* single Co adatom on a MoSe2 monolayer, unreacted with the surface: rev-vdW-DF2 (remark: the same calculation in r2SCAN+rVV10 missed its lab check) binding energy against the free atom (positive if bound) 2.33 eV
* Ni monomer on bare AlN(10-10), unreacted with the surface: r²SCAN+rVV10 (remark: this method missed its lab check) binding energy against the free atom (positive if bound) 2.84 eV
* single iridium adatom on the silicon (100)-(2×1) surface with one fluorine atom bonded to every dimer atom, including any reaction with the surface: r²SCAN+rVV10 (remark: this method missed its lab check; an atom lies within the surface; it reacts with the surface, and a lower structure may well be missing) binding energy against the free atom (positive if bound) 6.16 eV
* single Cu adatom on α-cristobalite SiO2(101) with 4.9 F per nm², unreacted with the surface: rev-vdW-DF2 (remark: the same calculation in r2SCAN+rVV10 missed its lab check) binding energy against the free atom (positive if bound) 0.14 eV
* single Au adatom on the Al(111) surface, unreacted with the surface: r²SCAN+rVV10 (remark: this method missed its lab check) binding energy against the free atom (positive if bound) 3.70 eV
* isolated Cu adatom on NH-terminated TiN(111) (1 ML NH on the sites of the next N layer), unreacted with the surface: RPBE (remark: the same calculation in r2SCAN+rVV10 missed its lab check; an idealized termination) binding energy against the free atom (positive if bound) 1.03 eV
* one gold atom adsorbed on the bare (001) face of β-phase Mo2N, unreacted with the surface: DFT-PBEsol (remark: the same calculation in r2SCAN+rVV10 missed its lab check) binding energy against the free atom (positive if bound) 3.97 eV
* Ru monomer on bare InP(110), including any reaction with the surface: DFT-PBEsol (remark: the same calculation in r2SCAN+rVV10 missed its lab check; an atom lies within the surface; it reacts with the surface, and a lower structure may well be missing) binding energy against the free atom (positive if bound) 5.68 eV
* single Re adatom on a WSe2 monolayer, unreacted with the surface: rev-vdW-DF2 (remark: the same calculation in r2SCAN+rVV10 missed its lab check; rests on an intact structure that is metastable against reacting with the surface) binding energy against the free atom (positive if bound) 0.94 eV
* single Ag adatom on the Ru(0001) surface, unreacted with the surface: r²SCAN+rVV10 (remark: this method missed its lab check; the program warned about an electronic state) binding energy against the free atom (positive if bound) 3.01 eV
* single Pt adatom on a MoS2 monolayer, unreacted with the surface: DFT-PBEsol (remark: the same calculation in r2SCAN+rVV10 missed its lab check; the program warned about an electronic state) binding energy against the free atom (positive if bound) 3.61 eV
* isolated Ti_ad on θ-TaN(0001) (clean, Ta termination), unreacted with the surface: DFT-PBEsol (remark: the same calculation in r2SCAN+rVV10 missed its lab check) binding energy against the free atom (positive if bound) 5.67 eV
* single Ru adatom on bare bixbyite In2O3(111), including any reaction with the surface: r²SCAN+rVV10 (remark: this method missed its lab check; it reacts with the surface, and a lower structure may well be missing) binding energy against the free atom (positive if bound) 3.65 eV
* individual silver atom on a bare (0001)-oriented alpha-Al2O3 substrate, unreacted with the surface: rev-vdW-DF2 (remark: the same calculation in r2SCAN+rVV10 missed its lab check) binding energy against the free atom (positive if bound) 0.65 eV
* single Mo adatom on the Ag(111) surface, unreacted with the surface: RPBE (remark: the same calculation in r2SCAN+rVV10 missed its lab check) binding energy against the free atom (positive if bound) 1.44 eV
* a single Co adatom on bare RuO2(110), unreacted with the surface: DFT-PBEsol (remark: the same calculation in r2SCAN+rVV10 missed its lab check; the slab's magnetism may be an artefact) binding energy against the free atom (positive if bound) 4.03 eV